Computed values

With HSE06 at r2SCAN's lattice, we obtain for interstitial C next to interstitial N in diamond cubic Si [Fd-3m] (charge -1, Cs symmetry, local vibrational mode: the highest of 6, mainly a stretch of Si-C) a harmonic vibrational frequency (64-site supercell, single k-point) of 1172 cm⁻¹.